crystal & case & functional & remark & ΔEf at the gate-electrode Fermi level, O2 molecules as reference [eV] & energy change on transferring O from this site to an interstitial site within the gate metal (negative if favorable) [eV] & O scavenging energy, site to pre-existing electrode N vacancy (negative if favorable) [eV] & O transfer energy from this site to the nearer interface (negative = favourable) [eV] \\
\hline
O vacancy in TiN(001)/a-HfO2/TiN(001) & 7.0 Å from the electrode's outer plane at interface 1, in the amorphous HfO2, at a site bonded to 3 Hf, 8.6×10¹³ per cm² & DFT (r2SCAN) & one site in one model; includes a wider rearrangement of the stack; not checked against measurements & 6.79 & 8.38 & 2.15 & 2.61 \\